r²SCAN+rVV10 predicts that Rb2HfF6 (space group P-3m1) has a net magnetic moment of 0.00 μB per atom. DFT-r2SCAN gives SrZnSb₂ (space group Pnma) a net magnetic moment of 0.00 μB per atom. DFT-PBE predicts that CrCoB (space group Fmmm) has a net magnetic moment of 0.31 μB per atom. DFT-r2SCAN predicts that Na₂MgFeF₆ (space group C2/m) (remark: the magnetic order is undecided) has a net magnetic moment of 0.40 μB per atom. DFT-r2SCAN predicts that KInBr₂ (space group P4/mmm) has a net magnetic moment of 0.00 μB per atom. DFT-PBE gives Ti9Sn2B4S5 (space group P3m1) a net magnetic moment of 0.00 μB per atom. DFT-r2SCAN gives SrOsO₄(OH)₂ (space group P1) a net magnetic moment of 0.00 μB per atom. DFT-PBE gives Se (space group C2/c) a net magnetic moment of 0.00 μB per atom. DFT-PBE gives Ir9Cu (space group R-3m) a net magnetic moment of 0.00 μB per atom. r²SCAN+U gives MnVO₃(AsO₄) (space group P1) a net magnetic moment of 0.00 μB per atom. DFT-r2SCAN predicts that Co₄NiCu (space group P6̄) has a net magnetic moment of 1.35 μB per atom. DFT-r2SCAN predicts that CsAgCoF₆ (space group P4₁) has a net magnetic moment of 0.00 μB per atom. DFT-r2SCAN gives LiBeBO₃ (space group P1̄) a net magnetic moment of 0.00 μB per atom. DFT-PBE gives Li₃Bi (space group Pm3̄n) a net magnetic moment of 0.00 μB per atom. r²SCAN+rVV10 predicts that Na₂MgSnSe₄ (space group Pmn2₁) has a net magnetic moment of 0.00 μB per atom. DFT-r2SCAN predicts that Yb₂TiS₄ (space group Cmmm) has a net magnetic moment of 0.00 μB per atom.